lithium cobalt phosphate (#62), element: Li; PBEsol+U+V (each end's U and V by linear response); mean voltage for removing all the Li, by PBEsol+U+V 4.55 V
lithium iron fluorosulfate (#2), element: Li; PBEsol+U+V (each end's U and V by linear response); mean voltage for removing all the Li, by PBEsol+U+V 4.18 V